DFT results

* In₃PAs₂ (C2), C2 order with 50% unlike pairs: r²SCAN formation energy -0.39 eV/atom
* magnesium silicon nitride (P3m1): GGA-PBE a-axis lattice constant 3.108 Å, length of lattice vector c 5.299 Å, density ρ 3.011 g/cm3, mean nearest-neighbour (NN) spacing 1.793 Å [lab value: MgSiN2 (Pna21): density = 3.12 g/cm³ (X-ray density, X-ray powder diffraction)]